Simulation summary

harmonic transition-state theory on optB88-vdW//rev-vdW-DF2 run on the reaction MoOI2* → MoI2* + O* on Si-terminated tetragonal MoSi2(112) (remark: the same calculation in rev-vdW-DF2 missed its lab check on barriers) finished: log10 of the rate constant of the forward reaction in s⁻¹ at 200 °C = 9.4, log10 of the rate constant of the forward reaction in s⁻¹ at 300 °C = 10.0, log10 of the rate constant of the forward reaction in s⁻¹ at 400 °C = 10.4, log10 kb (s⁻¹ per site, unit coverages) at 300 °C = 4.8
harmonic transition-state theory on rev-vdW-DF2 run on SiHCH3* → CH3* + SiH* on Si-terminated NbSi2(10-12) (remark: this method missed its lab check on barriers) finished: log10 of the rate constant of the forward reaction in s⁻¹ at 200 °C = 0.9, log10 of the rate constant of the forward reaction in s⁻¹ at 300 °C = 3.0, log10 of the rate constant of the forward reaction in s⁻¹ at 400 °C = 4.5, log10 kb (s⁻¹ per site, unit coverages) at 300 °C = 2.3
harmonic transition-state theory on rev-vdW-DF2 run on the reaction CCH2CH2C* + O* → CCH2CHC* + OH* on Ir(211) (remark: this method missed its lab check on barriers) finished: log10 of the forward rate coefficient in s⁻¹ per surface site at 200 °C, for unit coverages of the reactants = 0.5, log10 of the forward rate coefficient in s⁻¹ per surface site at 300 °C, for unit coverages of the reactants = 2.7, log10 of the forward rate coefficient in s⁻¹ per surface site at 400 °C, for unit coverages of the reactants = 4.3, log10 kb (s⁻¹ per site, unit coverages) at 300 °C = 4.2
harmonic transition-state theory on optB88-vdW//rev-vdW-DF2 run on Al(CH3CH(CH2)CH3)F2* → AlF2* + CH3CH(CH2)CH3* on CoAl(110) (mixed Al/Co termination) (remark: the same calculation in rev-vdW-DF2 missed its lab check on barriers; an earlier saddle may be higher; no saddle was found on the path) finished: log10 of the rate constant of the forward reaction in s⁻¹ at 200 °C = 10.3, log10 of the rate constant of the forward reaction in s⁻¹ at 300 °C = 10.9, log10 of the rate constant of the forward reaction in s⁻¹ at 400 °C = 11.3, log10 kb (s⁻¹ per site, unit coverages) at 300 °C = 9.9, log10 of the reactive sticking coefficient at 300 °C = 0.0
harmonic transition-state theory on optB88-vdW//rev-vdW-DF2 run on reaction Si(CH3)(OC(CH3)(CHC(CH3)(O)))* → acac* + SiCH3* on Ru(0001), acac: acetylacetonate (remark: the same calculation in rev-vdW-DF2 missed its lab check on barriers) finished: log10 of the rate constant of the forward reaction in s⁻¹ at 200 °C = 7.8, log10 of the rate constant of the forward reaction in s⁻¹ at 300 °C = 8.8, log10 of the rate constant of the forward reaction in s⁻¹ at 400 °C = 9.6, log10 kb (s⁻¹ per site, unit coverages) at 300 °C = 8.3
harmonic transition-state theory on r2SCAN+rVV10//rev-vdW-DF2 run on CH3NHCH2* ⟶ CH3NHCH* + H* at the Ni-terminated (100) facet of δ-phase Ni2Si (lattice constants b < a < c) (remark: the same calculation in rev-vdW-DF2 missed its lab check on barriers) finished: log10 of the rate constant of the forward reaction in s⁻¹ at 200 °C = 6.6, log10 of the rate constant of the forward reaction in s⁻¹ at 300 °C = 7.8, log10 of the rate constant of the forward reaction in s⁻¹ at 400 °C = 8.6, log10 kb (s⁻¹ per site, unit coverages) at 300 °C = 9.1
harmonic transition-state theory on RPBE//rev-vdW-DF2 run on iPr-amd* + H2O* → HiPr-amd* + OH* on the Cu(111) surface, HiPr-amd: N,N'-diisopropylacetamidine, iPr-amd: N,N'-diisopropylacetamidinate finished: log10 of the forward rate coefficient in s⁻¹ per surface site at 200 °C, for unit coverages of the reactants = 7.4, log10 of the forward rate coefficient in s⁻¹ per surface site at 300 °C, for unit coverages of the reactants = 8.0, log10 of the forward rate coefficient in s⁻¹ per surface site at 400 °C, for unit coverages of the reactants = 8.4, log10 kb (s⁻¹ per site, unit coverages) at 300 °C = 7.4
harmonic transition-state theory on rev-vdW-DF2 run on reaction Co(acac)2* + H* → Co(acac)* + Hacac* on Co/Si-terminated CoSi(100), Hacac: acetylacetone (enol), acac: acetylacetonate (remark: this method missed its lab check on barriers; DFT didn't follow the whole path) finished: log10 of the forward rate coefficient in s⁻¹ per surface site at 200 °C, for unit coverages of the reactants = 0.0, log10 of the forward rate coefficient in s⁻¹ per surface site at 300 °C, for unit coverages of the reactants = 2.5, log10 of the forward rate coefficient in s⁻¹ per surface site at 400 °C, for unit coverages of the reactants = 4.3, log10 kb (s⁻¹ per site, unit coverages) at 300 °C = 0.9
harmonic transition-state theory on optB88-vdW//rev-vdW-DF2 run on the reaction Mo(CH2CCH2)Cp(CO)2* → MoCp(CO)2* + CH2CCH2* on Mo(321) (remark: the same calculation in rev-vdW-DF2 missed its lab check on barriers; the barrier may be too low, as DFT didn't follow the whole path) finished: log10 of the rate constant of the forward reaction in s⁻¹ at 200 °C = 2.6, log10 of the rate constant of the forward reaction in s⁻¹ at 300 °C = 4.6, log10 of the rate constant of the forward reaction in s⁻¹ at 400 °C = 6.0, log10 kb (s⁻¹ per site, unit coverages) at 300 °C = -2.4
harmonic transition-state theory on optB88-vdW//rev-vdW-DF2 run on reaction Ti(CH3CH(CH3)O)4* + H* → Ti(CH3CH(CH3)O)3* + CH3CH(CH3)OH* on Si-terminated C54-TiSi2(111) (remark: the same calculation in rev-vdW-DF2 missed its lab check on barriers; the saddle is only one stage's, and another may be higher; DFT didn't follow the whole path) finished: log10 of the forward rate coefficient in s⁻¹ per surface site at 200 °C, for unit coverages of the reactants = -4.4, log10 of the forward rate coefficient in s⁻¹ per surface site at 300 °C, for unit coverages of the reactants = -1.3, log10 of the forward rate coefficient in s⁻¹ per surface site at 400 °C, for unit coverages of the reactants = 1.0, log10 kb (s⁻¹ per site, unit coverages) at 300 °C = 4.1
harmonic transition-state theory on RPBE//rev-vdW-DF2 run on the reaction SiCl3I* → SiCl3* + I* on Si-terminated HfSi(210) (axes b < c < a) (remark: an adsorbate has partly split; the barrier may be too low, as DFT didn't follow the whole path; it probably has a faster way to split) finished: log10 of the rate constant of the forward reaction in s⁻¹ at 200 °C = 10.6, log10 of the rate constant of the forward reaction in s⁻¹ at 300 °C = 10.9, log10 of the rate constant of the forward reaction in s⁻¹ at 400 °C = 11.1
harmonic transition-state theory on rev-vdW-DF2 run on the reaction SiHCl* → SiCl* + H* on Co/Si-terminated CoSi2(110) (remark: this method missed its lab check on barriers) finished: log10 of the rate constant of the forward reaction in s⁻¹ at 200 °C = 13.0, log10 of the rate constant of the forward reaction in s⁻¹ at 300 °C = 13.0, log10 of the rate constant of the forward reaction in s⁻¹ at 400 °C = 13.0, log10 kb (s⁻¹ per site, unit coverages) at 300 °C = 9.0
harmonic transition-state theory on r2SCAN+rVV10//rev-vdW-DF2 run on MoNCl3* decomposition to MoNCl2* + Cl* over Mo/N-terminated β-Mo2N(001) (remark: the same calculation in rev-vdW-DF2 missed its lab check on barriers) finished: log10 of the rate constant of the forward reaction in s⁻¹ at 200 °C = 10.9, log10 of the rate constant of the forward reaction in s⁻¹ at 300 °C = 11.2, log10 of the rate constant of the forward reaction in s⁻¹ at 400 °C = 11.5, log10 kb (s⁻¹ per site, unit coverages) at 300 °C = 12.3
harmonic transition-state theory on rev-vdW-DF2 run on dissociation of adsorbed SiBrI3 into SiI3* and Br* on Si-terminated TaSi2(10-12) (remark: this method missed its lab check on barriers; further bonds break past the saddle) finished: log10 of the rate constant of the forward reaction in s⁻¹ at 200 °C = 11.6, log10 of the rate constant of the forward reaction in s⁻¹ at 300 °C = 11.7, log10 of the rate constant of the forward reaction in s⁻¹ at 400 °C = 11.8, log10 kb (s⁻¹ per site, unit coverages) at 300 °C = -1.6, log10 of the reactive sticking coefficient at 300 °C = -0.1
harmonic transition-state theory on optB88-vdW//rev-vdW-DF2 run on CCC* → C2* + C* on Ni/Si-terminated NiSi(111) (remark: the same calculation in rev-vdW-DF2 missed its lab check on barriers; a much lower path may exist) finished: log10 of the rate constant of the forward reaction in s⁻¹ at 200 °C = -8.1, log10 of the rate constant of the forward reaction in s⁻¹ at 300 °C = -4.3, log10 of the rate constant of the forward reaction in s⁻¹ at 400 °C = -1.6
harmonic transition-state theory on RPBE//rev-vdW-DF2 run on the reaction CH3N(C)CH2CH2NCH* → CH3N(C)CH2CH2N* + CH* on Al/Ni-terminated NiAl(110) finished: log10 of the rate constant of the forward reaction in s⁻¹ at 200 °C = 2.5, log10 of the rate constant of the forward reaction in s⁻¹ at 300 °C = 4.4, log10 of the rate constant of the forward reaction in s⁻¹ at 400 °C = 5.7, log10 kb (s⁻¹ per site, unit coverages) at 300 °C = 1.8